Simulation summary

Compound & Symmetry & Method & Result \\
\hline
orthorhombic ZrNbSi2 & Pmc2_1, No. 26 & r²SCAN & absorption of a small sphere in water (400 to 700 nm) 14 μm²/μm³; absorption of a small sphere in water (700 to 1350 nm) 5.3 μm²/μm³ \\
monoclinic Rb3NdBi2Se6 & C2/m, No. 12 & r2SCAN+rVV10 & nearest neighbours (Bi–Se) 2.96 Å; nearest neighbours (Nd–Se) 2.98 Å; nearest neighbours (Rb–Se) 3.40 Å \\